Simulation summary

According to r2SCAN on HSE06 geometries, the (Nᵢ–Nᵢ) defect complex in GaN (gallium nitride) (charge +1, spin 1/2, about C1 symmetry, nucleus: Ga with 4 N at 1.85 to 2.01 Å and 2 Ga at 2.72 to 2.73 Å, 1.85 Å from the atom with the most spin) (remark: the isotropic part lacks core polarization; in a test radical the isotropic part was over 25% off the all-electron value) has a ⁶⁹Ga isotropic hyperfine coupling of 51.4 MHz and a ⁶⁹Ga anisotropic hyperfine parameter b (A∥ = a + 2b) of 3.64 MHz. According to LAK ΔSCF on r2SCAN geometries, an In atom (neighbours O at 2.07, 2.10, 2.15, 2.15 and 2.23 Å; nearest metal Zn at 2.94 Å; 2.32 Å from the defect) at an O vacancy (charge +2; the missing O was bonded to 3 In and 1 Ga; nearest metals In at 2.3 Å, In at 2.3 Å, Ga at 2.5 Å, In at 2.6 Å and In at 3.4 Å) in non-crystalline In–Ga–Zn oxide with [In]:[Ga]:[Zn] = 5:1:3 (remark: not checked against measurements; a learned potential made the glass; without the cell's charged background, about 0.2 eV higher per unit of positive charge) has an In 3d chemical shift in binding energy, referenced to the average of all In sites in the defect-free film of 0.26 eV. According to r2SCAN+rVV10, the reaction N-H* + Hf(OtBu)4 → N-Hf(OtBu)3* + tBuOH (Hf(OtBu)4 = tetrakis(tert-butoxo)hafnium) on amorphous Si3N4 with 4.3 NH2 and 4.3 NH per nm² (2.33 nm² cell) (remark: its edge-sharing tetrahedra may be unusually reactive; one patch of a glass that a learned potential made; the slab has a lower form) has a length of the Hf-N bond created by the reaction, measured in the product of 2.10 Å. At the binary-encounter-Bethe (BEB) theory on Hartree-Fock orbitals with an ωB97M-V threshold level, gaseous Ta(OEt) (name: ethoxotantalum) (remark: not checked against measurements; Hartree-Fock's electronic state may differ from DFT's) shows a Maxwellian-averaged ionization rate coefficient at an electron temperature of 2 eV of 1.6e-15 m³/s, a Maxwellian-averaged ionization rate coefficient at an electron temperature of 3 eV of 7.6e-15 m³/s, a Maxwellian-averaged ionization rate coefficient at an electron temperature of 5 eV of 3.1e-14 m³/s and a Maxwellian-averaged ionization rate coefficient at an electron temperature of 10 eV of 1.1e-13 m³/s. At the B2GP-PLYP-D3(BJ)//ωB97X-D3(BJ) level, the electron-induced cleavage of a free Se(CF₃)₂ molecule into neutral Se(CF₃), the CF₃⁺ fragment ion and 2 outgoing electrons (remark: not checked against measurements) shows a 0 K thermochemical threshold energy of 11.65 eV. At the r2SCAN level, an In atom (with a share of the trapped electrons; neighbours O at 2.08, 2.20, 2.21 and 2.28 Å; nearest metal Zn at 2.98 Å; 2.12 Å from the defect) at an O vacancy (charge 0; the missing O was bonded to 4 In; nearest metals In at 2.0 Å, In at 2.1 Å, In at 2.3 Å, In at 2.4 Å and In at 3.5 Å) in non-crystalline In-Zn oxide of metal composition In:Zn = 5:1 (remark: such values missed their lab check, which had only other elements; a learned potential made the glass; it may ionize in a larger cell) shows a ¹¹⁵In C_Q of -144 MHz and an EFG tensor asymmetry of 0.54. At the HSE06 + one-dimensional multiphonon theory level, the point defect N_O in monoclinic hafnia in P2₁/c, #14 (on O bonded to 3 Hf at 2.08 Å on average, magnetization 1 μB per cell at charge 0 and 0 μB per cell at charge -1, not the lowest-energy form at charge -1) (remark: one charge is never the lowest (negative U); the host also self-traps holes; from an extrapolated curve; other routes probably dominate; near or past the s-wave limit, so it only shows fast capture; such values missed their lab check badly, and real capture can be far faster) shows a σ_p(T = 300 K) for direct multiphonon capture of a hole at a defect of charge -1 of 1.5e-15 cm², a σ_p(T = 150 K) for direct multiphonon capture of a hole at a defect of charge -1 of 8.2e-16 cm², a σ_p(T = 450 K) for direct multiphonon capture of a hole at a defect of charge -1 of 3e-15 cm², a hole trapping coefficient at 300 K via direct multiphonon emission, trap charge state -1 prior to capture of 9.7e-09 cm³/s and an activation energy of the hole capture cross section near 300 K for charge state -1 of 0.04 eV. According to r2SCAN-D4//ωB97X-D3(BJ), CF₃CH₂I → CF₃ + CH₂I (gas phase) (parent molecule: 1,1,1-trifluoro-2-iodoethane) (remark: not checked against measurements) has a bond dissociation energy (BDE) at 0 K of 3.74 eV. According to PBEsol + transition-state theory with r2SCAN vibrations, Al2Ti in Cmmm (0.2 at.% excess Ti, with the a axis shorter than b) (remark: the same calculation in r2SCAN missed its lab check on diffusion in compounds; a lower path may exist) has an Arrhenius activation energy of the b-axis mass-transport diffusion coefficient of complete formula units (not a tracer coefficient) at 300 °C of 3.01 eV, a log10 of the mass-transport (not tracer) diffusion coefficient of whole formula units in cm²/s at 100 °C along the b axis of -43.8, a log10 of the mass-transport (not tracer) diffusion coefficient of whole formula units in cm²/s at 300 °C along the b axis of -29.6 and a log10 of the mass-transport (not tracer) diffusion coefficient of whole formula units in cm²/s at 400 °C along the b axis of -25.7. At the r2SCAN+rVV10//rev-vdW-DF2 level, the reaction 31 NiCp2(g) + 12 SiCl4(g) + 55 H2(g) → Ni31Si12(s) + 62 CpH(g) + 48 HCl(g) (remark: this method missed its lab check, putting depositions too far uphill) shows an electronic energy of reaction of 0.75 eV, a free energy change of the reaction at 200 °C, 1 bar of each gas of -8.54 eV, a free energy change of the reaction at 300 °C, 1 bar of each gas of -11.39 eV and a free energy change of the reaction at 400 °C, 1 bar of each gas of -13.95 eV. According to ωB97M-V/SMD//B3LYP-D4, the breaking of the Si-N bond in a cluster model of SiCN, Si(OH)₃-NHSi(CH₃)₃, on reaction with F⁻ in the aqueous phase (explicit solvation by 3 further H2O, 1 mol dm⁻³ etchant, by an associative mechanism) (remark: this method missed its lab check; ωB97M-V's Si-N barriers are far below those from measured etch rates) has an electronic part (gas phase) of the Gibbs activation barrier at 25 °C of -65.8 kJ mol⁻¹, a continuum solvation component of the Gibbs free energy barrier at 25 °C of 54.0 kJ mol⁻¹, a contribution of the zero-point energy change to the free energy of activation at 25 °C of 11.7 kJ mol⁻¹, a thermal enthalpy component of the free energy barrier at 25 °C of -9.1 kJ mol⁻¹ and an entropic contribution (−TΔS‡) to the Gibbs free energy of activation at 25 °C of 77.7 kJ mol⁻¹. According to r2SCAN+rVV10, monoclinic ZrO₂, space group P21/c, doped with calcium (9.38% of cation sites) and containing 4.69% compensating oxygen vacancies (stress-free, Zr₂₉Ca₃O₆₁ SQS supercell, one configuration) (remark: not checked against measurements) has a shortest axis of the pseudocubic unit cell of 5.177 Å, an intermediate pseudocubic lattice parameter of 5.202 Å and a length of the longest pseudocubic cell edge of 5.331 Å. At the r2SCAN+rVV10//rev-vdW-DF2 level, the splitting of adsorbed SiIN(C(CH₃)(NCH₃))(CH₃) into surface-bound SiI and N,N'-dimethylacetamidinate fragments on the CoSi₂(111) face terminated by silicon (Me-amd: N,N'-dimethylacetamidinate) (remark: the same calculation in rev-vdW-DF2 missed its lab check) shows a forward barrier E_a,fwd, referenced to the adsorbed reactant of 1.12 eV. At the optB88-vdW//r2SCAN+rVV10 level, an inhibitor layer of HCOOH (bound by HCOOH → CHO2* + ½ H2) on pristine Ru(0001) (surface cell area 1.57 nm²) (remark: r2SCAN+rVV10 missed its lab check on layers' densities and losses) shows a θ_sat, until sites run out or further molecules gain over 1.2 eV less than the first of 7.6 molecules per nm². At the PBEsol level, Mg-Zr co-doped wurtzite AlN with 8.33% Mg and 8.33% Zr on the cation sites ((0001) growth plane, 0% biaxial strain, disorder represented by a single quasi-random Al₄₀Mg₄Zr₄N₄₈ supercell) (remark: the same calculation in r2SCAN+rVV10 missed its lab check) shows a squared thickness-mode coupling factor k_t² of 12.1 %. According to TASK, near-interfacial V_O in an amorphous Al₂O₃/InGaZn₄O₇ bilayer, both layers amorphous (in the amorphous Al₂O₃, 0.1 Å away from interface 1) (remark: one site in one model; one charge is only metastable; a nearby site is lower; a lower state of another sort isn't counted; a lower structure may be missing; the same calculation in HSE06 missed its lab check) has a +2/+1 trap level above the valence band edge of amorphous InGaZn₄O₇ of 2.64 eV.